Computed values

Mg4PdAl (I422) was studied in hybrid DFT (HSE06), where its calculated band gap equals 0.00 eV.
Within DFT (PBEsol), ordered Ga0.5Al0.5Sb (Pmc2_1) is found to have a calculated band gap of 0.45 eV.
Cu2YGaSe4 (I-42m) was studied in DFT (PBEsol), where its calculated band gap equals 0.96 eV.
Within DFT (LDA), Ga2GeSb2Te7 (P-3m1) is found to have a calculated band gap of 0.00 eV.
Within HISS+SOC, Ag3PO4 (P-3m1) is found to have a calculated band gap of 2.06 eV.
LiK2BiF6 (R-3) was studied in hybrid DFT (HSE06), where its calculated band gap equals 6.21 eV.
In2AlAs3 (Cmc21) was studied in DFT (r2SCAN), where its calculated band gap equals 0.92 eV.
SnZnS2 (P-3m1) was studied in TM, where its calculated band gap equals 0.00 eV.
1T-SnSe2 (P-3m1) (+1.5% uniaxial strain along [1-100]) was studied in HSE06+D3(BJ), where its calculated band gap equals 1.22 eV. In experiments on SnSe2 (P-3m1), the band gap is 1.0 eV (n-type).
Within AM05, ordered Mg0.5Cd0.5S0.5Se0.5 (P3m1) (+3% biaxial (0001) strain at constant perpendicular cell length) is found to have a calculated band gap of 1.26 eV.
gallia (R3m) was studied in SCAN, where its calculated band gap equals 2.58 eV. Experimentally, Ga2O3 (C2/m) has a band gap of 4.8 eV.
ordered LiCl0.5I0.5 (I-42d) (+1.5% (001) biaxial strain) was studied in evGW0@PBEsol, where its calculated band gap equals 6.78 eV.
Within DFT (r2SCAN), CdAg2VS4 (I-4) is found to have a calculated band gap of 0.00 eV.
ordered CdS0.25Se0.75 (Pm) (+0.8% (001) biaxial strain) was studied in DFT (r2SCAN), where its calculated band gap equals 1.13 eV.
ordered Hf0.5Zr0.5Mn2 (F-43m) (uniaxially strained by +1% along [110]) was studied in PBEsol+DMFT, where its calculated band gap equals 0.00 eV.
Ba3AlO5 (I4/mcm) was studied in hybrid DFT (HSE06), where its calculated band gap equals 0.00 eV.
TiZr2S2Se4 (C2/m) (+2.25% (010) biaxial strain) was studied in HSE06+D3(BJ), where its calculated band gap equals 0.83 eV.
Y4GaPS2 (P2/m) was studied in HISS+SOC, where its calculated band gap equals 0.00 eV.
Within r2SCAN+D3(BJ)-ATM, HfZr2 (P6/mmm) is found to have a calculated band gap of 0.00 eV. Experiment gives HfZr2 (phase not stated) a band gap of 0 eV (a metal, no gap).
Within hybrid DFT (HSE06), Mg2AuGaSe4 (I-42m) (8 GPa) is found to have a calculated band gap of 2.30 eV.
AsNS2F6 (C2/m) (1 GPa) was studied in rVV10, where its calculated band gap equals 2.22 eV.
ordered HgS0.25Se0.25Te0.5 (I-42m) (uniaxially strained by +2.4% along [110]) was studied in LDA+SOC (remark: doubtful: so small a gap may close between the k-points), where its calculated band gap equals 0.03 eV.
Ba2Au2Zn (Immm) (in the Ba2Rh2Zn lattice) was studied in TM, where its calculated band gap equals 0.00 eV.
Sr4Se2BrCl3 (Cm) was studied in DFT (PBEsol), where its calculated band gap equals 3.36 eV.
AlBP2 (Pmn2_1) (uniaxially strained by +2.4% along [001]) was studied in DFT (r2SCAN), where its calculated band gap equals 0.95 eV.
Within HSE12s, MoAgZn2 (P4/mmm) is found to have a calculated band gap of 0.00 eV.
Within rSCAN, Ba3InO (Pm-3m) (+2% (001) biaxial strain) is found to have a calculated band gap of 0.00 eV.
Within SCAN, ordered Ba0.5Ca0.5Ag2Si2 (Cmmm) is found to have a calculated band gap of 0.00 eV.
Within DD-r2SCANH, Sr2Hf2ZrO8 (C2/m) is found to have a calculated band gap of 7.14 eV.
Within DFT (PBEsol), LaCuC2 (Cmcm) is found to have a calculated band gap of 0.00 eV.
Within DFT (r2SCAN), HfTaNi4Si4 (Cmmm) (5 GPa) is found to have a calculated band gap of 0.00 eV.
Within DFT (PBEsol), Zn2Si (P-3m1) is found to have a calculated band gap of 0.00 eV.